Computed values

gas-phase dissociative ionization e⁻ + Mg(OH)(dmap) → Mg(dmap) + OH⁺ + 2 e⁻, dmap: 1-dimethylamino-2-propoxo
functional: PBE0-D3(BJ)//ωB97X-D3(BJ)
remark: not checked against measurements
thermochemical threshold at 0 K: 17.63 eV

C₂H₅NO₂ binding to [Hf(C₂H₅NO₂)(OH)₂(H₂O)₃]²⁺ in water (giving [Hf(C₂H₄NO₂)(C₂H₅NO₂)(OH)(H₂O)₃]²⁺ + H₂O), ligand, in any protonation state: glycinate
functional: ωB97M-V/C-PCM//B3LYP-D4 with no outer waters
remark: not checked against measurements, and ωB97M-V/SMD's mean absolute error on binding constants is 9.3 log units
log K at 25 °C: 5.6